DFT results

[DFT-PBEsol] BaMg2SbAs (space group C2/m): bulk modulus = 44 GPa
[PET-OMat-S (machine-learned potential)] InGaAlP3 (space group P3m1) (remark: without LO-TO splitting): top optical phonon = 426 cm-1